DFT results

At the DFT (r2SCAN) level, the (010) face of Ta$_{3}$CN$_{2}$ [Cm] (7.4 Å thin film) shows a DOS near E$_{F}$ (about ±0.2 eV) of 0.463 states/eV per atom.